We ran TASK on H_i near the amorphous SiO2/amorphous InGaZnO4 interface, model 2 (depth of 0.4 Å in amorphous SiO2 from interface 2, 1 O neighbor(s) in charge state +1, 1 Zn neighbor(s) in charge state -1) (remark: one site in one model; the H stays a proton, with its electrons on the stack's own atoms; its depth differs with its charge; the same calculation in HSE06 missed its lab check) and found that its effective correlation energy U_eff at charge state 0 is -2.49 eV.

When interstitial H near the interface of SiO2 on Si0.75Ge0.25(110) strained to Si (0.6 Å into the Si0.75Ge0.25 from interface 2, bonded to 1 O at charge +1, bonded to 1 Si at charge -1) is calculated with HSE06 (remark: one site in one model; its depth differs with its charge; this method missed its lab check), the effective correlation energy U_eff at charge state 0 is -0.61 eV.

When oxygen interstitial (O_i) in amorphous In2O3 (where at net charge 0 the defect is a peroxide dumbbell, its two O ends bound to In at 2.13/2.21 Å and 2.18/2.28 Å respectively) is calculated with DD-PBE0 (remark: a learned potential made the glass; not checked against measurements, and a related check on crystals missed; a single hole may be bound too weakly; one site in one model), the effective correlation energy U is -0.96 eV.

We ran HISS on interstitial oxygen near the interface between amorphous Al2O3 and the underlying amorphous InGaZnO4 (distance to interface 1 = 1.5 Å, in a-InGaZnO4, CN(O) = 1 at q = +2, CN(Al) = 1 and CN(Ga) = 1 at q = -2) (remark: one site in one model; includes a wider rearrangement of the stack; not converged with the cell's size; its depth differs with its charge; the same calculation in HSE06 missed its lab check) and found that its effective correlation energy U_eff at charge state 0 is 0.37 eV.